When interstitial copper (Cu_{i}) diffusion in monoclinic Ga2O3 (path: the lowest for long-range travel along one line, charge +1) is calculated with DFT-PBEsol (remark: not checked against measurements), the lowest principal value of the migration dipole tensor, P_saddle − ⟨P_ground⟩ with the ground state averaged over its orientations (positive when it dilates the lattice) is -0.9 eV, the ΔP2 (ΔP1 ≤ ΔP2 ≤ ΔP3), principal values of the saddle-point elastic dipole minus the orientation-averaged ground-state dipole, positive = expansive is -0.5 eV and the maximum eigenvalue of the elastic dipole difference P_saddle − ⟨Pgs⟩, with ⟨ ⟩ the average over orientations (positive = expansive) is 0.2 eV.
We ran DFT (r2SCAN) on interstitial germanium (Ge_{i}) diffusion in C-type Y2O3 (path: the lowest for long-range travel, charge 0) (remark: a rival form or path lies close; not checked against measurements) and found that its lowest principal value of the migration dipole tensor, P_saddle − ⟨P_ground⟩ with the ground state averaged over its orientations (positive when it dilates the lattice) is -7.1 eV, its ΔP2 (ΔP1 ≤ ΔP2 ≤ ΔP3), principal values of the saddle-point elastic dipole minus the orientation-averaged ground-state dipole, positive = expansive is 1.1 eV and its maximum eigenvalue of the elastic dipole difference P_saddle − ⟨Pgs⟩, with ⟨ ⟩ the average over orientations (positive = expansive) is 9.7 eV.
We ran DFT-PBEsol on interstitial sodium (Na_{i}) diffusion in zinc-blende Si0.5Ge0.5 (F-43m) (an ordered alloy, path: the lowest for long-range travel, charge +1) (remark: not checked against measurements) and found that its lowest principal value of the migration dipole tensor, P_saddle − ⟨P_ground⟩ with the ground state averaged over its orientations (positive when it dilates the lattice) is -4.3 eV, its ΔP2 (ΔP1 ≤ ΔP2 ≤ ΔP3), principal values of the saddle-point elastic dipole minus the orientation-averaged ground-state dipole, positive = expansive is 5.0 eV and its maximum eigenvalue of the elastic dipole difference P_saddle − ⟨Pgs⟩, with ⟨ ⟩ the average over orientations (positive = expansive) is 5.0 eV.
When interstitial cobalt (Co_{i}) diffusion in hexagonal La2O3 (path: the lowest for long-range travel within one plane, charge 0) is calculated with DFT (r2SCAN) (remark: a rival form or path lies close; the supercell may bias an open shell's anisotropy; not checked against measurements), the lowest principal value of the migration dipole tensor, P_saddle − ⟨P_ground⟩ with the ground state averaged over its orientations (positive when it dilates the lattice) is -9.6 eV, the ΔP2 (ΔP1 ≤ ΔP2 ≤ ΔP3), principal values of the saddle-point elastic dipole minus the orientation-averaged ground-state dipole, positive = expansive is -6.9 eV and the maximum eigenvalue of the elastic dipole difference P_saddle − ⟨Pgs⟩, with ⟨ ⟩ the average over orientations (positive = expansive) is 1.9 eV.
We ran DFT-PBEsol on H migration by the interstitial mechanism in rock-salt TaC (Fm-3m) (path: the lowest for long-range travel) (remark: not checked against measurements) and found that its lowest principal value of the migration dipole tensor, P_saddle − ⟨P_ground⟩ with the ground state averaged over its orientations (positive when it dilates the lattice) is -2.1 eV, its ΔP2 (ΔP1 ≤ ΔP2 ≤ ΔP3), principal values of the saddle-point elastic dipole minus the orientation-averaged ground-state dipole, positive = expansive is -1.2 eV and its maximum eigenvalue of the elastic dipole difference P_saddle − ⟨Pgs⟩, with ⟨ ⟩ the average over orientations (positive = expansive) is -1.2 eV.
When interstitial cobalt (Co_{i}) diffusion in ordered Hf0.5Zr0.5O2 (Pc) (an ordered alloy, path: the lowest for long-range travel along one line, charge +3) is calculated with hybrid DFT (HSE06) (remark: a change of spin could lower the barrier; a rival form or path lies close; the supercell may bias an open shell's anisotropy; not checked against measurements), the lowest principal value of the migration dipole tensor, P_saddle − ⟨P_ground⟩ with the ground state averaged over its orientations (positive when it dilates the lattice) is -8.8 eV, the ΔP2 (ΔP1 ≤ ΔP2 ≤ ΔP3), principal values of the saddle-point elastic dipole minus the orientation-averaged ground-state dipole, positive = expansive is 2.1 eV and the maximum eigenvalue of the elastic dipole difference P_saddle − ⟨Pgs⟩, with ⟨ ⟩ the average over orientations (positive = expansive) is 10.6 eV.
We ran hybrid DFT (HSE06) on interstitial nickel (Ni_{i}) diffusion in monoclinic ZrO2 (P21/c) (path: the lowest for long-range travel within one plane, charge 0) (remark: not checked against measurements) and found that its lowest principal value of the migration dipole tensor, P_saddle − ⟨P_ground⟩ with the ground state averaged over its orientations (positive when it dilates the lattice) is 0.4 eV, its ΔP2 (ΔP1 ≤ ΔP2 ≤ ΔP3), principal values of the saddle-point elastic dipole minus the orientation-averaged ground-state dipole, positive = expansive is 13.3 eV and its maximum eigenvalue of the elastic dipole difference P_saddle − ⟨Pgs⟩, with ⟨ ⟩ the average over orientations (positive = expansive) is 14.7 eV.
When interstitial cobalt (Co_{i}) diffusion in rutile SnO2 (path: the lowest for long-range travel along one line, charge +2) is calculated with DFT (r2SCAN) (remark: the supercell may bias an open shell's anisotropy; not checked against measurements), the lowest principal value of the migration dipole tensor, P_saddle − ⟨P_ground⟩ with the ground state averaged over its orientations (positive when it dilates the lattice) is 1.8 eV, the ΔP2 (ΔP1 ≤ ΔP2 ≤ ΔP3), principal values of the saddle-point elastic dipole minus the orientation-averaged ground-state dipole, positive = expansive is 1.8 eV and the maximum eigenvalue of the elastic dipole difference P_saddle − ⟨Pgs⟩, with ⟨ ⟩ the average over orientations (positive = expansive) is 2.9 eV.
When vacancy-assisted diffusion of substitutional zinc on tungsten sites in α-W (path: the lowest for long-range travel) is calculated with DFT (r2SCAN) (remark: the same calculation in PBEsol missed its lab check), the lowest principal value of the migration dipole tensor, P_saddle − ⟨P_ground⟩ with the ground state averaged over its orientations (positive when it dilates the lattice) is -3.6 eV, the ΔP2 (ΔP1 ≤ ΔP2 ≤ ΔP3), principal values of the saddle-point elastic dipole minus the orientation-averaged ground-state dipole, positive = expansive is 4.6 eV and the maximum eigenvalue of the elastic dipole difference P_saddle − ⟨Pgs⟩, with ⟨ ⟩ the average over orientations (positive = expansive) is 5.5 eV.
We ran DFT-PBEsol on Fe migration by the interstitial mechanism in monoclinic HfO2 (P21/c) (path: the lowest for long-range travel within one plane, charge 0) (remark: the supercell may bias an open shell's anisotropy; not checked against measurements) and found that its lowest principal value of the migration dipole tensor, P_saddle − ⟨P_ground⟩ with the ground state averaged over its orientations (positive when it dilates the lattice) is -0.8 eV, its ΔP2 (ΔP1 ≤ ΔP2 ≤ ΔP3), principal values of the saddle-point elastic dipole minus the orientation-averaged ground-state dipole, positive = expansive is 16.5 eV and its maximum eigenvalue of the elastic dipole difference P_saddle − ⟨Pgs⟩, with ⟨ ⟩ the average over orientations (positive = expansive) is 19.4 eV.
We ran DFT (r2SCAN) on vacancy-assisted diffusion of substitutional zirconium on silver sites in fcc Ag (path: the lowest for long-range travel) (remark: a rival form or path lies close; the same calculation in PBEsol missed its lab check) and found that its lowest principal value of the migration dipole tensor, P_saddle − ⟨P_ground⟩ with the ground state averaged over its orientations (positive when it dilates the lattice) is -3.6 eV, its ΔP2 (ΔP1 ≤ ΔP2 ≤ ΔP3), principal values of the saddle-point elastic dipole minus the orientation-averaged ground-state dipole, positive = expansive is 0.4 eV and its maximum eigenvalue of the elastic dipole difference P_saddle − ⟨Pgs⟩, with ⟨ ⟩ the average over orientations (positive = expansive) is 4.2 eV.
When vacancy-assisted diffusion of substitutional nitrogen on phosphorus sites in zinc-blende InP (F-43m) (path: the lowest for long-range travel, charge +1) is calculated with DFT (r2SCAN) (remark: a rival form or path lies close; this method missed its lab check), the lowest principal value of the migration dipole tensor, P_saddle − ⟨P_ground⟩ with the ground state averaged over its orientations (positive when it dilates the lattice) is -3.2 eV, the ΔP2 (ΔP1 ≤ ΔP2 ≤ ΔP3), principal values of the saddle-point elastic dipole minus the orientation-averaged ground-state dipole, positive = expansive is 3.6 eV and the maximum eigenvalue of the elastic dipole difference P_saddle − ⟨Pgs⟩, with ⟨ ⟩ the average over orientations (positive = expansive) is 12.3 eV.
When vacancy-assisted diffusion of substitutional beryllium on indium sites in bixbyite In2O3 (path: the lowest for long-range travel, charge -4) is calculated with DFT (r2SCAN) (remark: the pair may not be bound; a rival form or path lies close; not checked against measurements), the lowest principal value of the migration dipole tensor, P_saddle − ⟨P_ground⟩ with the ground state averaged over its orientations (positive when it dilates the lattice) is -4.4 eV, the ΔP2 (ΔP1 ≤ ΔP2 ≤ ΔP3), principal values of the saddle-point elastic dipole minus the orientation-averaged ground-state dipole, positive = expansive is -1.4 eV and the maximum eigenvalue of the elastic dipole difference P_saddle − ⟨Pgs⟩, with ⟨ ⟩ the average over orientations (positive = expansive) is 8.7 eV.
We ran RPBE on vacancy-assisted diffusion of substitutional silicon on ruthenium sites in hcp Ru (path: the lowest for long-range travel) (remark: a rival form or path lies close; the same calculation in PBEsol missed its lab check) and found that its lowest principal value of the migration dipole tensor, P_saddle − ⟨P_ground⟩ with the ground state averaged over its orientations (positive when it dilates the lattice) is -1.5 eV, its ΔP2 (ΔP1 ≤ ΔP2 ≤ ΔP3), principal values of the saddle-point elastic dipole minus the orientation-averaged ground-state dipole, positive = expansive is 1.6 eV and its maximum eigenvalue of the elastic dipole difference P_saddle − ⟨Pgs⟩, with ⟨ ⟩ the average over orientations (positive = expansive) is 11.7 eV.
When Sn migration by the vacancy mechanism in 4H-SiC (P63mc) (path: the lowest for long-range travel within one plane, on Si's site, paired with a vacancy of Si, charge 0) is calculated with DFT-PBEsol (remark: a rival form or path lies close; the supercell may bias an open shell's anisotropy; not checked against measurements), the lowest principal value of the migration dipole tensor, P_saddle − ⟨P_ground⟩ with the ground state averaged over its orientations (positive when it dilates the lattice) is 3.8 eV, the ΔP2 (ΔP1 ≤ ΔP2 ≤ ΔP3), principal values of the saddle-point elastic dipole minus the orientation-averaged ground-state dipole, positive = expansive is 9.2 eV and the maximum eigenvalue of the elastic dipole difference P_saddle − ⟨Pgs⟩, with ⟨ ⟩ the average over orientations (positive = expansive) is 33.2 eV.
When Sc migration by the vacancy mechanism in wurtzite AlN (P63mc) (path: the lowest for long-range travel within one plane, on Al's site, paired with a vacancy of Al, charge -3) is calculated with DFT-PBEsol (remark: a rival form or path lies close; not checked against measurements), the lowest principal value of the migration dipole tensor, P_saddle − ⟨P_ground⟩ with the ground state averaged over its orientations (positive when it dilates the lattice) is -13.8 eV, the ΔP2 (ΔP1 ≤ ΔP2 ≤ ΔP3), principal values of the saddle-point elastic dipole minus the orientation-averaged ground-state dipole, positive = expansive is 0.6 eV and the maximum eigenvalue of the elastic dipole difference P_saddle − ⟨Pgs⟩, with ⟨ ⟩ the average over orientations (positive = expansive) is 8.6 eV.
When Ru migration by the interstitial mechanism in BN (F-43m) (path: the lowest for long-range travel, charge +2) is calculated with hybrid DFT (HSE06) (remark: not checked against measurements), the lowest principal value of the migration dipole tensor, P_saddle − ⟨P_ground⟩ with the ground state averaged over its orientations (positive when it dilates the lattice) is -12.9 eV, the ΔP2 (ΔP1 ≤ ΔP2 ≤ ΔP3), principal values of the saddle-point elastic dipole minus the orientation-averaged ground-state dipole, positive = expansive is -3.2 eV and the maximum eigenvalue of the elastic dipole difference P_saddle − ⟨Pgs⟩, with ⟨ ⟩ the average over orientations (positive = expansive) is 5.3 eV.
We ran DFT (r2SCAN) on interstitial sodium (Na_{i}) diffusion in cubic Sc2O3 (Ia-3) (path: the lowest for long-range travel, charge +1) (remark: not checked against measurements) and found that its lowest principal value of the migration dipole tensor, P_saddle − ⟨P_ground⟩ with the ground state averaged over its orientations (positive when it dilates the lattice) is -2.0 eV, its ΔP2 (ΔP1 ≤ ΔP2 ≤ ΔP3), principal values of the saddle-point elastic dipole minus the orientation-averaged ground-state dipole, positive = expansive is 7.4 eV and its maximum eigenvalue of the elastic dipole difference P_saddle − ⟨Pgs⟩, with ⟨ ⟩ the average over orientations (positive = expansive) is 12.4 eV.
When interstitial magnesium (Mg_{i}) diffusion in sinoite (Si2N2O) (path: the lowest for long-range travel along one line, charge +2) is calculated with DFT-PBEsol (remark: not checked against measurements), the lowest principal value of the migration dipole tensor, P_saddle − ⟨P_ground⟩ with the ground state averaged over its orientations (positive when it dilates the lattice) is 2.1 eV, the ΔP2 (ΔP1 ≤ ΔP2 ≤ ΔP3), principal values of the saddle-point elastic dipole minus the orientation-averaged ground-state dipole, positive = expansive is 7.1 eV and the maximum eigenvalue of the elastic dipole difference P_saddle − ⟨Pgs⟩, with ⟨ ⟩ the average over orientations (positive = expansive) is 13.1 eV.
When H migration by the interstitial mechanism in Cu2O (Pn-3m) (path: the lowest for long-range travel, charge +1) is calculated with DFT (r2SCAN) (remark: not checked against measurements), the lowest principal value of the migration dipole tensor, P_saddle − ⟨P_ground⟩ with the ground state averaged over its orientations (positive when it dilates the lattice) is 0.7 eV, the ΔP2 (ΔP1 ≤ ΔP2 ≤ ΔP3), principal values of the saddle-point elastic dipole minus the orientation-averaged ground-state dipole, positive = expansive is 1.2 eV and the maximum eigenvalue of the elastic dipole difference P_saddle − ⟨Pgs⟩, with ⟨ ⟩ the average over orientations (positive = expansive) is 1.4 eV.
When interstitial ruthenium (Ru_{i}) diffusion in α-Al2O3 (path: the lowest for long-range travel along one line, charge +2) is calculated with DFT-PBEsol (remark: not checked against measurements), the lowest principal value of the migration dipole tensor, P_saddle − ⟨P_ground⟩ with the ground state averaged over its orientations (positive when it dilates the lattice) is 0.9 eV, the ΔP2 (ΔP1 ≤ ΔP2 ≤ ΔP3), principal values of the saddle-point elastic dipole minus the orientation-averaged ground-state dipole, positive = expansive is 10.6 eV and the maximum eigenvalue of the elastic dipole difference P_saddle − ⟨Pgs⟩, with ⟨ ⟩ the average over orientations (positive = expansive) is 14.0 eV.
When interstitial boron (B_{i}) diffusion in orthorhombic NiSi (Pnma) (path: the lowest for long-range travel along one line) is calculated with DFT-PBEsol (remark: a rival form or path lies close; not checked against measurements), the lowest principal value of the migration dipole tensor, P_saddle − ⟨P_ground⟩ with the ground state averaged over its orientations (positive when it dilates the lattice) is -4.9 eV, the ΔP2 (ΔP1 ≤ ΔP2 ≤ ΔP3), principal values of the saddle-point elastic dipole minus the orientation-averaged ground-state dipole, positive = expansive is 4.9 eV and the maximum eigenvalue of the elastic dipole difference P_saddle − ⟨Pgs⟩, with ⟨ ⟩ the average over orientations (positive = expansive) is 13.6 eV.
When Cl migration by the interstitial mechanism in C (Fd-3m) (path: the lowest for long-range travel, charge +1) is calculated with DFT (r2SCAN) (remark: this method missed its lab check), the lowest principal value of the migration dipole tensor, P_saddle − ⟨P_ground⟩ with the ground state averaged over its orientations (positive when it dilates the lattice) is -24.9 eV, the ΔP2 (ΔP1 ≤ ΔP2 ≤ ΔP3), principal values of the saddle-point elastic dipole minus the orientation-averaged ground-state dipole, positive = expansive is -4.3 eV and the maximum eigenvalue of the elastic dipole difference P_saddle − ⟨Pgs⟩, with ⟨ ⟩ the average over orientations (positive = expansive) is 29.1 eV.
When Pd migration by the vacancy mechanism in Au (Fm-3m) (path: the lowest for long-range travel, on Au's site, paired with a vacancy of Au) is calculated with RPBE (remark: a rival form or path lies close; the same calculation in PBEsol missed its lab check), the lowest principal value of the migration dipole tensor, P_saddle − ⟨P_ground⟩ with the ground state averaged over its orientations (positive when it dilates the lattice) is 1.1 eV, the ΔP2 (ΔP1 ≤ ΔP2 ≤ ΔP3), principal values of the saddle-point elastic dipole minus the orientation-averaged ground-state dipole, positive = expansive is 1.5 eV and the maximum eigenvalue of the elastic dipole difference P_saddle − ⟨Pgs⟩, with ⟨ ⟩ the average over orientations (positive = expansive) is 6.1 eV.
We ran DFT-PBEsol on interstitial helium (He_{i}) diffusion in wurtzite ZnO (P63mc) (path: the lowest for long-range travel along one line, charge 0) (remark: not checked against measurements) and found that its lowest principal value of the migration dipole tensor, P_saddle − ⟨P_ground⟩ with the ground state averaged over its orientations (positive when it dilates the lattice) is -0.8 eV, its ΔP2 (ΔP1 ≤ ΔP2 ≤ ΔP3), principal values of the saddle-point elastic dipole minus the orientation-averaged ground-state dipole, positive = expansive is 3.0 eV and its maximum eigenvalue of the elastic dipole difference P_saddle − ⟨Pgs⟩, with ⟨ ⟩ the average over orientations (positive = expansive) is 3.0 eV.
We ran RPBE on Ge migration by the vacancy mechanism in Al (Fm-3m) (path: the lowest for long-range travel, on Al's site, paired with a vacancy of Al) (remark: the same calculation in PBEsol missed its lab check) and found that its lowest principal value of the migration dipole tensor, P_saddle − ⟨P_ground⟩ with the ground state averaged over its orientations (positive when it dilates the lattice) is 0.2 eV, its ΔP2 (ΔP1 ≤ ΔP2 ≤ ΔP3), principal values of the saddle-point elastic dipole minus the orientation-averaged ground-state dipole, positive = expansive is 1.0 eV and its maximum eigenvalue of the elastic dipole difference P_saddle − ⟨Pgs⟩, with ⟨ ⟩ the average over orientations (positive = expansive) is 3.9 eV.
When Ar migration by the interstitial mechanism in wurtzite GaN (P63mc) (path: the lowest for long-range travel within one plane, charge 0) is calculated with DFT (r2SCAN) (remark: not checked against measurements), the lowest principal value of the migration dipole tensor, P_saddle − ⟨P_ground⟩ with the ground state averaged over its orientations (positive when it dilates the lattice) is -12.5 eV, the ΔP2 (ΔP1 ≤ ΔP2 ≤ ΔP3), principal values of the saddle-point elastic dipole minus the orientation-averaged ground-state dipole, positive = expansive is 7.9 eV and the maximum eigenvalue of the elastic dipole difference P_saddle − ⟨Pgs⟩, with ⟨ ⟩ the average over orientations (positive = expansive) is 9.6 eV.
We ran DFT-PBEsol on interstitial gold (Au_{i}) diffusion in alpha-quartz SiO2 (path: the lowest for long-range travel along one line, charge +1) (remark: a rival form or path lies close; not checked against measurements) and found that its lowest principal value of the migration dipole tensor, P_saddle − ⟨P_ground⟩ with the ground state averaged over its orientations (positive when it dilates the lattice) is -2.4 eV, its ΔP2 (ΔP1 ≤ ΔP2 ≤ ΔP3), principal values of the saddle-point elastic dipole minus the orientation-averaged ground-state dipole, positive = expansive is 1.1 eV and its maximum eigenvalue of the elastic dipole difference P_saddle − ⟨Pgs⟩, with ⟨ ⟩ the average over orientations (positive = expansive) is 4.7 eV.
When Al migration by the interstitial mechanism in CuAu-I ordered InGaAs2 (P-4m2) (an ordered alloy, path: the lowest for long-range travel within one plane, charge +3) is calculated with DFT-PBEsol (remark: not checked against measurements), the lowest principal value of the migration dipole tensor, P_saddle − ⟨P_ground⟩ with the ground state averaged over its orientations (positive when it dilates the lattice) is -3.3 eV, the ΔP2 (ΔP1 ≤ ΔP2 ≤ ΔP3), principal values of the saddle-point elastic dipole minus the orientation-averaged ground-state dipole, positive = expansive is -2.8 eV and the maximum eigenvalue of the elastic dipole difference P_saddle − ⟨Pgs⟩, with ⟨ ⟩ the average over orientations (positive = expansive) is -2.2 eV.
When interstitial magnesium (Mg_{i}) diffusion in HfSiO4 (I41/amd) (path: the lowest for long-range travel along one line, charge +2) is calculated with DFT-PBEsol (remark: not checked against measurements), the lowest principal value of the migration dipole tensor, P_saddle − ⟨P_ground⟩ with the ground state averaged over its orientations (positive when it dilates the lattice) is -1.2 eV, the ΔP2 (ΔP1 ≤ ΔP2 ≤ ΔP3), principal values of the saddle-point elastic dipole minus the orientation-averaged ground-state dipole, positive = expansive is 2.3 eV and the maximum eigenvalue of the elastic dipole difference P_saddle − ⟨Pgs⟩, with ⟨ ⟩ the average over orientations (positive = expansive) is 3.6 eV.
We ran DFT (r2SCAN) on interstitial chlorine (Cl_{i}) diffusion in cubic GaP (path: the lowest for long-range travel, charge +1) (remark: a rival form or path lies close; not checked against measurements) and found that its lowest principal value of the migration dipole tensor, P_saddle − ⟨P_ground⟩ with the ground state averaged over its orientations (positive when it dilates the lattice) is -4.5 eV, its ΔP2 (ΔP1 ≤ ΔP2 ≤ ΔP3), principal values of the saddle-point elastic dipole minus the orientation-averaged ground-state dipole, positive = expansive is 4.5 eV and its maximum eigenvalue of the elastic dipole difference P_saddle − ⟨Pgs⟩, with ⟨ ⟩ the average over orientations (positive = expansive) is 5.1 eV.
When interstitial sodium (Na_{i}) diffusion in c-Si (path: the lowest for long-range travel, charge +1) is calculated with DFT-PBEsol (remark: the same calculation in r2SCAN missed its lab check), the lowest principal value of the migration dipole tensor, P_saddle − ⟨P_ground⟩ with the ground state averaged over its orientations (positive when it dilates the lattice) is -4.9 eV, the ΔP2 (ΔP1 ≤ ΔP2 ≤ ΔP3), principal values of the saddle-point elastic dipole minus the orientation-averaged ground-state dipole, positive = expansive is 5.3 eV and the maximum eigenvalue of the elastic dipole difference P_saddle − ⟨Pgs⟩, with ⟨ ⟩ the average over orientations (positive = expansive) is 5.3 eV.